According to transition-state theory on ωB97M-V//r2SCAN+rVV10, (cyclopentadienyl)tris(dimethylamido)hafnium adsorbed on a full inhibitor layer of trimethoxy(phenyl)silane (bound by SiPh(OMe)3 + H* → SiC8H11O2* + CH4O; 2.5 per nm²), less one molecule per cell, on amorphous HfO2 with 6.7×10¹⁴ OH/cm² (10 Pa gas pressure, 1.19 nm² cell) (remark: not checked against measurements; one patch of a glass that a learned potential made; the reference layer relaxed to a lower form; with estimated vibrations) has a common logarithm of the fraction of sites occupied by the intact molecule at equilibrium at 250 °C, disregarding reactions of -4.0.
At the r2SCAN+rVV10 level, the reaction O-H* + AlH3(NMe3) → O-AlH2(NMe3)* + H2 (AlH3(NMe3) = trihydrido(trimethylamine)aluminium) at a full inhibitor layer of (dimethylamino)trimethylsilane (bound by SiMe3(NMe2) + H* → SiC3H9* + C2H7N; 2.8 per nm²) on amorphous SiO2 with 4.1×10¹⁴ OH/cm² (1.45 nm² surface unit cell) (remark: one patch of a glass that a learned potential made; the slab has a lower form) shows a reacting H···H separation at the saddle point of 1.02 Å, an Al–O distance of the forming or breaking bond in the activated complex of 2.07 Å, an O–H distance of the forming or breaking bond in the activated complex of 1.21 Å and an Al–H distance of the forming or breaking bond in the activated complex of 1.76 Å.
According to r2SCAN+rVV10, the reaction AlH3(NMe3) → AlH2(NMe3)* + H* (AlH3(NMe3) = trihydrido(trimethylamine)aluminium) on pristine (100) surface of TiN (1.16 nm² surface unit cell) (remark: its electronic state is in doubt) has a dTS(Al–H) of the bond cleaved in the reaction of 4.00 Å and a lower limit of the transition-state imaginary frequency of 493 cm⁻¹.